Calculated properties

| Compound | Symmetry | Functional | Result |
|---|---|---|---|
| Ba3Au2 | No. 166 | r2SCAN+rVV10 | area-normalized exfoliation energy 36.0 meV/Å²; exfoliation energy per atom 136 meV atom⁻¹; Fermi-level DOS of the isolated layer 0.85 per eV per atom; monolayer work function 2.65 eV; layer thickness between outermost atomic planes 7.33 angstrom |
| NbTe2 | No. 187 | r2SCAN+rVV10 | area-normalized exfoliation energy 22.3 meV/Å²; exfoliation energy per atom 89 meV atom⁻¹; ionization potential of the 2D sheet 5.19 eV |
| PdSn4Se3 | No. 6 | r2SCAN+rVV10 | area-normalized exfoliation energy 31.6 meV/Å²; exfoliation energy per atom 66 meV atom⁻¹; exfoliation energy for a more favorable stacking order 33.6 meV/Å²; Fermi-level DOS of the isolated layer 0.20 per eV per atom; work function difference ΔΦ between the two faces of the monolayer 0.73 eV |
| Ba7SrPt3 | No. 8 | r2SCAN+rVV10 | area-normalized exfoliation energy 33.4 meV/Å²; exfoliation energy per atom 214 meV atom⁻¹; exfoliation energy for a more favorable stacking order 34.0 meV/Å²; Fermi-level DOS of the isolated layer 0.78 per eV per atom; work function difference ΔΦ between the two faces of the monolayer 0.03 eV |
| NbS3 | No. 2 | r2SCAN+rVV10 | area-normalized exfoliation energy 20.6 meV/Å²; exfoliation energy per atom 44 meV atom⁻¹; ionization potential of the 2D sheet 5.11 eV; electron affinity EEA of the free-standing monolayer 4.47 eV |
| Ac2MgN2I2 | I4/mmm | r2SCAN+rVV10 | area-normalized exfoliation energy 17.0 meV/Å²; exfoliation energy per atom 44 meV atom⁻¹; ionization potential of the 2D sheet 4.19 eV |
| AlIrBr6 | No. 5 | r2SCAN+rVV10 | area-normalized exfoliation energy 13.7 meV/Å²; exfoliation energy per atom 59 meV atom⁻¹; ionization potential of the 2D sheet 6.40 eV |
| Ni3RhSe8 | P-3m1 | r2SCAN+rVV10 | area-normalized exfoliation energy 35.4 meV/Å²; exfoliation energy per atom 131 meV atom⁻¹; Fermi-level DOS of the isolated layer 0.27 per eV per atom; monolayer work function 5.52 eV; layer thickness between outermost atomic planes 2.65 angstrom |